crystal, symmetry, system, method, remark, result
β-Si3N4, P63/m, "As on N's site, charge +1, spin 1/2, on the N site with 3 Si at a mean 1.73 Å, about C3h symmetry, nucleus: N with 3 Si at 1.73 Å, 5.77 Å from the atom with the most spin, mean of 2 alike", DD-PBE0 on HSE06 geometries, this charge is never the stable one, isotropic part of the nitrogen-14 hyperfine tensor 0.56 MHz; ¹⁴N dipolar HFCC A_dip (A∥ = A_iso + 2A_dip) 0.32 MHz; ¹⁴N quadrupole coupling constant e²qQ/h -2.24 MHz; Voronoi spin population of the atom 0.005 electrons
wurtzite GaN, -, "(Ge_Ga–Vac_Ga) defect complex, charge +1, spin 3/2, about C1 symmetry, nucleus: N with 3 Ga at 1.93 to 1.94 Å, with the most spin", DD-PBE0 on HSE06 geometries, the ground state is unsure, isotropic part of the nitrogen-14 hyperfine tensor 10.6 MHz; ¹⁴N dipolar HFCC A_dip (A∥ = A_iso + 2A_dip) 12.8 MHz; ¹⁴N quadrupole coupling constant e²qQ/h 4.24 MHz; Voronoi spin population of the atom 0.847 electrons
wurtzite AlN, P63mc, "vacancy of Al next to interstitial H, charge -1, spin 1/2, about Cs symmetry, nucleus: N with 4 Al at 1.89 to 1.90 Å, 2.88 Å from the atom with the most spin", PBEsol on HSE06 geometries, -, isotropic part of the nitrogen-14 hyperfine tensor 2.79 MHz; ¹⁴N dipolar HFCC A_dip (A∥ = A_iso + 2A_dip) 2.19 MHz; Voronoi spin population of the atom 0.041 electrons
h-BN, -, "O_N, at the measured lattice, charge 0, spin 1/2, about Cs symmetry, nucleus: N with 3 B at 1.44 Å, 3.16 Å from the atom with the most spin", r2SCAN on HSE06 geometries, in a test radical the isotropic part was over 25% off the all-electron value, isotropic part of the nitrogen-14 hyperfine tensor 11.9 MHz; ¹⁴N dipolar HFCC A_dip (A∥ = A_iso + 2A_dip) 1.66 MHz
N2OSi2, Cmc2_1, "Sb_Si, charge 0, spin 1/2, about C1 symmetry, nucleus: N with 2 Si at 1.71 to 1.72 Å and 1 Sb at 1.99 Å, 1.99 Å from the atom with the most spin", PBEsol on HSE06 geometries, -, isotropic part of the nitrogen-14 hyperfine tensor 20.1 MHz; ¹⁴N dipolar HFCC A_dip (A∥ = A_iso + 2A_dip) 3.26 MHz; ¹⁴N quadrupole coupling constant e²qQ/h -2.45 MHz; Voronoi spin population of the atom 0.063 electrons